First-principles data

Li2TiTaIr2Ga2 in P-4m2, no. 115 / r2SCAN / minimum Li–Ga interatomic distance: 2.61 Å / minimum Li–Ti interatomic distance: 2.61 Å / minimum Ir–Ga interatomic distance: 2.63 Å / minimum Ta–Ir interatomic distance: 2.63 Å
NaCrGeS3 in P21/m / r²SCAN+rVV10 / modulus of the chromium nuclear quadrupole coupling e²Qq/h: 1.56 MHz / highest ν_NQR(Cr): 0.812 MHz / germanium electric field gradient (V_zz): -10.3 ×10²¹ V/m² / EFG asymmetry parameter η at the Ge site: 0.10 / modulus of the germanium nuclear quadrupole coupling e²Qq/h: 48.9 MHz / highest ν_NQR(Ge): 8.14 MHz
Li3Ca2TaO6 in C2/m, no. 12 / r2SCAN / electron DOS mass m_de: 3.3 mₑ / conduction-band effective DOS at 300 K: 1.5e+20 cm^-3 / spacing of the two lowest CBs: 0.14 eV / hole mass: 2.7 mₑ / valence band DOS mass: 6.6 mₑ / effective density of states for holes at T = 300 K: 4.3e+20 cm^-3
La2Co2Ge2C in C2/m, no. 12 / r2SCAN / elastic constant C46: 11.7 GPa
C2H8ClNS in P2_1/c, no. 14 / HSE06 / calculated bandgap energy: 6.0 eV
Sc2CoIr in Fm-3m / r2SCAN / net magnetic moment μ: 0.0 Bohr magnetons per atom
TiTaMn2 in Fm-3m, no. 225 / r2SCAN / fractional change in magnetic moment per fractional change in volume: 5.82 / bulk modulus under hydrostatic loading: 204 GPa
CeMgTeO6 in P-31c / r²SCAN shifted to the HSE06 gap / long-wavelength index of refraction: 2.02 / high-frequency dielectric constant: 4.07 / index of refraction at 589 nm: 2.09 / zero-frequency electronic birefringence Δn(0): 0.020 / double refraction for 589 nm light: 0.029 / Abbe number V_d: 17